Computed values

ωB97M-V//ωB97X-D3(BJ) gives gaseous WH2Cl2⁻ (quartet, anion of: dichlorodihydridotungsten) (remark: the doublet is spin-contaminated, so the true gap may differ much) an electronic energy of the doublet relative to the quartet of 0.41 eV.
r2SCAN-D4//ωB97X-D3(BJ) predicts that gaseous Rh(Me-amd)⁻ (quartet, anion of: (N,N'-dimethylacetamidinato)rhodium) (remark: the doublet is spin-contaminated, so the true gap may differ much; a ground state's spin is unsure) has an electronic energy of the doublet relative to the quartet of 0.03 eV.